Sc3Ni2Ga7 (Cmmm); r²SCAN; colour CIELAB (L*) 76; colour CIELAB (a*) 2; colour CIELAB (b*) 2; colour CIELAB (C*) 3
MgSc4Zn (P4/mmm); r²SCAN; log moment slope with log volume 0.16; hydrostatic bulk modulus 58.2 GPa
RbLiNpSe3 (Cmcm); r²SCAN+rVV10; mean Bader charge (Rb) 0.82 e; mean Bader charge (Li) 0.86 e; mean Bader charge (Np) 1.91 e; mean Bader charge (Se) -1.19 e
MoPt3 (P4/mmm); r²SCAN; nearest neighbours (Mo–Pt) 2.74 Å; nearest neighbours (Pt–Pt) 2.75 Å